Calculated properties

Q: What does optB88-vdW give for Ge substituting for Si (next to 4 Al, 1 Si and 5 W) in W2AlSi3 in P4mm (1 in 12)?
A: The density of states within about 0.4 eV of the Fermi energy is 0.333 states/eV per atom.

Q: What does DFT (r2SCAN) give for a neutral O self-interstitial in IrO2 in #136 (24-atom supercell)?
A: The density of states within about 0.4 eV of the Fermi energy is 0.443 states/eV per atom.

Task: estimate the DFT (PBE) result for Zr2IrPdNi4Si8 in #6.
Answer: density of states within about 0.4 eV of the Fermi energy 0.346 states/eV per atom

Q: What does vdW-DF give for a neutral Al-site vacancy in V6AlSb in #200 (32-atom supercell)?
A: The density of states within about 0.4 eV of the Fermi energy is 1.331 states/eV per atom, the total spin moment per cell is 2.695 μ_B and the maximum site-projected spin moment is 0.144 μ_B.

Task: estimate the LAK result for Pb substituting for Al (next to 2 Cu and 2 Ru) in RuCu2Al6 in Cmmm (8.33% Pb).
Answer: density of states within about 0.4 eV of the Fermi energy 0.425 states/eV per atom

Q: What does DFT (PBEsol) give for Hf2ZrNbN4 in Cmmm?
A: The density of states within about 0.4 eV of the Fermi energy is 0.345 states/eV per atom.

Q: What does DFT (PBEsol) give for HfZrCrN3 in #156?
A: The density of states within about 0.4 eV of the Fermi energy is 0.304 states/eV per atom and the maximum site-projected spin moment is 2.064 μ_B.

Q: What does optB86b-vdW give for neutral Au on the Bi site in Au2Bi in #227 (24-atom supercell)?
A: The density of states within about 0.4 eV of the Fermi energy is 0.311 states/eV per atom.